Calculated properties

With r²SCAN+rVV10, we obtain for hexagonal trilithium arsenide (Li3As) [No. 194] an energy to give off solid As of 3.26 eV per As atom.